dielectric-dependent range-separated hybrid r2SCAN run on aluminum atom replacing hafnium in a free-standing 1T-HfS₂ monolayer finished: equilibrium charge state at midgap = -1 e, q_max (stable charge states) = 1 e, most negative thermodynamically stable charge = -1 e
dielectric-dependent range-separated hybrid r2SCAN run on Cr on S's site in free-standing monolayer 2H-WS2 finished: equilibrium charge state at midgap = 0.00 e, q_max (stable charge states) = 1 e, most negative thermodynamically stable charge = -1 e
HSE06 run on substitutional W at the Se site in a freestanding 2H-WSe₂ monolayer under a tensile biaxial strain of 2% finished: equilibrium charge state at midgap = 0.00 e, q_max (stable charge states) = 1 e, most negative thermodynamically stable charge = -1 e
rev-vdW-DF2 run on substitutional Cl at the S site in a freestanding 2H-MoS₂ monolayer under a tensile biaxial strain of 2% finished: equilibrium charge state at midgap = 1 e
dielectric-dependent range-separated hybrid r2SCAN run on Te on P's site in free-standing monolayer phosphorene finished: equilibrium charge state at midgap = 0.00 e, q_max (stable charge states) = 1 e, most negative thermodynamically stable charge = -1 e
dielectric-dependent range-separated hybrid r2SCAN run on isolated phosphorus adatom on an unsupported 2H-MoTe₂ monolayer finished: equilibrium charge state at midgap = 0.00 e, q_max (stable charge states) = 1 e, most negative thermodynamically stable charge = -1 e
rev-vdW-DF2 run on free-standing h-BN monolayer with an P adatom finished: equilibrium charge state at midgap = 0.00 e
r2SCAN+rVV10 run on W monovacancy in a free-standing WSi₂N₄ monolayer (remark: a further charge may be stable) finished: equilibrium charge state at midgap = -1 e